{"compound": "stepped Nb(110) surface with a single Pd adatom at a close-packed step", "method": "DFT-PBEsol", "remark": "the same calculation in r2SCAN+rVV10 missed its lab check on barriers", "migration barrier on the upper terrace, by hopping [eV]": 0.457, "hopping activation energy along the base of the step [eV]": 0.460, "E_a for step descent by hopping (initial state at the upper step edge) [eV]": 1.033, "Ehrlich-Schwoebel (ES) barrier, hopping mechanism, as descent saddle minus terrace saddle [eV]": 0.717, "activation energy for step descent via the exchange mechanism, starting at the upper edge [eV]": 0.797, "E_ES (exchange), descent saddle relative to terrace saddle [eV]": 0.481}
{"compound": "stepped Rh(100) surface with a single Ag adatom at a close-packed step", "method": "RPBE", "remark": "the same calculation in r2SCAN+rVV10 missed its lab check on barriers", "migration barrier on the upper terrace, by hopping [eV]": 0.365, "hopping activation energy along the base of the step [eV]": 0.232, "E_a for step descent by hopping (initial state at the upper step edge) [eV]": 0.544, "Ehrlich-Schwoebel (ES) barrier, hopping mechanism, as descent saddle minus terrace saddle [eV]": 0.195}
{"compound": "one Ti adatom at the A step of Pt(111), the step with a square microfacet", "method": "RPBE", "remark": "the same calculation in r2SCAN+rVV10 missed its lab check on barriers", "migration barrier on the upper terrace, by hopping [eV]": 0.196, "hopping activation energy along the base of the step [eV]": 0.796, "E_a for step descent by hopping (initial state at the upper step edge) [eV]": 0.797, "Ehrlich-Schwoebel (ES) barrier, hopping mechanism, as descent saddle minus terrace saddle [eV]": 0.630, "activation energy for step descent via the exchange mechanism, starting at the upper edge [eV]": 0.090, "E_ES (exchange), descent saddle relative to terrace saddle [eV]": -0.077}
{"compound": "one adsorbed titanium atom at a step with a triangular microfacet (B type) on the (111) surface of copper", "method": "r2SCAN+rVV10", "remark": "this method missed its lab check on barriers", "migration barrier on the upper terrace, by hopping [eV]": 0.020, "hopping activation energy along the base of the step [eV]": 0.245, "E_a for step descent by hopping (initial state at the upper step edge) [eV]": 0.793, "Ehrlich-Schwoebel (ES) barrier, hopping mechanism, as descent saddle minus terrace saddle [eV]": 0.772, "activation energy for step descent via the exchange mechanism, starting at the upper edge [eV]": 0.212, "E_ES (exchange), descent saddle relative to terrace saddle [eV]": 0.192}
{"compound": "one adsorbed iridium atom at a step with a triangular microfacet (B type) on the (0001) surface of magnesium", "method": "r2SCAN+rVV10", "remark": "this method missed its lab check on barriers; the adatom is metastable, as it's lower once it enters or rearranges the surface; it may sink or react before it hops", "migration barrier on the upper terrace, by hopping [eV]": 0.178, "hopping activation energy along the base of the step [eV]": 0.269}
{"compound": "a single Mo adatom at a B step (with a triangular microfacet) of Zr(0001)", "method": "RPBE", "remark": "the same calculation in r2SCAN+rVV10 missed its lab check on barriers; the adatom is metastable, as it's lower once it enters or rearranges the surface; it may sink or react before it hops; the program warned about an electronic state; the slab's magnetism may be an artefact", "migration barrier on the upper terrace, by hopping [eV]": 0.195, "hopping activation energy along the base of the step [eV]": 0.223}
{"compound": "one adsorbed antimony atom at a step with a triangular microfacet (B type) on the (0001) surface of titanium", "method": "DFT-PBEsol", "remark": "the same calculation in r2SCAN+rVV10 missed its lab check on barriers; the program warned about an electronic state", "migration barrier on the upper terrace, by hopping [eV]": 0.092, "Ehrlich-Schwoebel (ES) barrier, hopping mechanism, as descent saddle minus terrace saddle [eV]": 0.680, "E_ES (exchange), descent saddle relative to terrace saddle [eV]": -0.061}
{"compound": "stepped Ni(100) surface with a single Ru adatom at a close-packed step", "method": "r2SCAN+rVV10", "remark": "this method missed its lab check on barriers; the adatom is metastable, as it's lower once it enters or rearranges the surface", "migration barrier on the upper terrace, by hopping [eV]": 0.852, "hopping activation energy along the base of the step [eV]": 0.489, "E_a for step descent by hopping (initial state at the upper step edge) [eV]": 1.449, "Ehrlich-Schwoebel (ES) barrier, hopping mechanism, as descent saddle minus terrace saddle [eV]": 0.805, "activation energy for step descent via the exchange mechanism, starting at the upper edge [eV]": 0.737, "E_ES (exchange), descent saddle relative to terrace saddle [eV]": 0.093}
{"compound": "a single Ag adatom at an A step (with a square microfacet) of Au(111)", "method": "RPBE", "remark": "the same calculation in r2SCAN+rVV10 missed its lab check on barriers", "migration barrier on the upper terrace, by hopping [eV]": 0.088, "hopping activation energy along the base of the step [eV]": 0.312, "E_a for step descent by hopping (initial state at the upper step edge) [eV]": 0.232, "Ehrlich-Schwoebel (ES) barrier, hopping mechanism, as descent saddle minus terrace saddle [eV]": 0.073, "activation energy for step descent via the exchange mechanism, starting at the upper edge [eV]": 0.259, "E_ES (exchange), descent saddle relative to terrace saddle [eV]": 0.100}
{"compound": "a single Zr adatom at a close-packed step of V(110)", "method": "r2SCAN+rVV10", "remark": "this method missed its lab check on barriers; the search for paths was incomplete; the program warned about an electronic state", "migration barrier on the upper terrace, by hopping [eV]": 0.124, "hopping activation energy along the base of the step [eV]": 0.386, "E_a for step descent by hopping (initial state at the upper step edge) [eV]": 1.762, "Ehrlich-Schwoebel (ES) barrier, hopping mechanism, as descent saddle minus terrace saddle [eV]": 1.637, "E_ES (exchange), descent saddle relative to terrace saddle [eV]": 0.660}